C$_2$BrNO (P-1), at 1.5 GPa by SevenNet-l3i5+D3(BJ) (machine-learned potential) => lowest optical phonon frequency at Γ (imaginary shown as negative) 36.38 cm⁻¹
zinc-blende BAs, under uniaxial strain of +0.8% in the [110] direction by GGA-PBEsol => lowest optical phonon frequency at Γ (imaginary shown as negative) 682.8 cm⁻¹
Ga3BN2P2 (P3m1) by HSE06 hybrid DFT => lowest optical phonon frequency at Γ (imaginary shown as negative) 73.68 cm⁻¹
Al3P2As (P-4m2) by GFN1-xTB (tight binding) => lowest optical phonon frequency at Γ (imaginary shown as negative) 60.56 cm⁻¹